[MACE-MPA-0 (machine-learned potential)] proustite silver thioarsenite, antimony-for-arsenic substitution (SbAs), 1 in 4: substitution energy = -0.2 eV
[WC] Co3NiSi8 (cobalt nickel silicide) [Pm-3m, cubic], arsenic-for-silicon substitution (AsSi), 1 in 16 (remark: doubtful: it includes the strain energy of another functional's geometry): substitution energy = 0.9 eV
[PBE] cubic Laves phase MgZn2, gallium-for-zinc substitution (GaZn), 1 in 16 (remark: doubtful): substitution energy = 0.3 eV
[revPBE] SnC (tin carbide) [P63mc, hexagonal], nitrogen-for-carbon substitution (NC) (site 2 of 3), 1 in 24 (remark: doubtful: it includes the strain energy of another functional's geometry): substitution energy = -0.2 eV